[r2SCAN] LiIn (Pm-3m): D(E) averaged from about 0.4 eV below to about 0.4 eV above EF = 0.290 states/eV per atom
[LDA] face-centered cubic Pt (remark: doubtful): D(E) averaged from about 0.4 eV below to about 0.4 eV above EF = 1.462 states/eV per atom
[r2SCAN] MgMn6Sn5Ge (P6mm, No. 183): D(E) averaged from about 0.4 eV below to about 0.4 eV above EF = 0.606 states/eV per atom, spin polarization around the Fermi energy = -37.88 %, highest spin magnetic moment among all atomic sites = 3.659 Bohr magnetons, ΔE_mix vs. P6/mmm MgMn6Sn6 and P6/mmm MgMn6Ge6 = 31.16 meV atom⁻¹
[PBEsol] B2 MgAg (Pm-3m, No. 221): D(E) averaged from about 0.4 eV below to about 0.4 eV above EF = 0.284 states/eV per atom
[PBEsol] Ir4In5Ga3 (P-43m), Ge substituting for Ga, 1 in 6: D(E) averaged from about 0.4 eV below to about 0.4 eV above EF = 0.459 states/eV per atom
[LDA] Zr3O (P6_322, No. 182), Zr-site W, sublattice concentration 1/18: D(E) averaged from about 0.4 eV below to about 0.4 eV above EF = 0.671 states/eV per atom
[PBEsol] Hf2Mo2CN (Cmmm, No. 65), N-site P, sublattice concentration 1/4: D(E) averaged from about 0.4 eV below to about 0.4 eV above EF = 0.623 states/eV per atom
[WC] Pt3PdSi4 (Pm, No. 6): D(E) averaged from about 0.4 eV below to about 0.4 eV above EF = 0.244 states/eV per atom